Simulation summary

Crystal & Case & Functional & Remark & E_seg (best site, relative to the matching site in bulk Al3Sc, negative if bound) [eV] \\
\hline
substitutional Si on Sc sites at the Σ5 (210)[001] STGB in L1₂ Al3Sc & 0.89 at/nm² of solute & PBEsol & not checked against measurements & -1.07 \\